Calculated properties

PBE+D4 predicts that InGaAl2N4 (Cm) (+4.5% uniaxial strain along [001], other dimensions held) has a ΔE vs. the undeformed cell of 22.36 meV per atom and a tension-positive uniaxial stress of 12.88 GPa.